DFT results

## tetragonal (P42/nmc) HfO2 doped with 12.5 at.% Ce (cation basis), epitaxially strained to the (001) plane of the polar phase at +2% biaxial strain, in its own lowest-energy orientation, single Hf28Ce4O64 SQS
DFT (LDA) results
remark: the same calculation in r2SCAN+rVV10 missed its lab check; the tetragonal cell is distorted, and is tetragonal only on average
ΔE relative to the polar Pca2_1 film: 2.6 meV per formula unit